{"formula": "tungsten carbide (WC)", "sg": "P-6m2", "case": "free-standing (0001) nanofilm (thickness 0.71 nm), 5 atomic planes, W termination on each side, ordered H adsorption on the top surface at 6.8 atoms nm⁻²", "xc": "DFT-r2SCAN", "remark": "not checked against measurements", "[E(slab + n H) − E(slab) − (n/2) E(H2)]/n without ZPE [eV]": -0.78}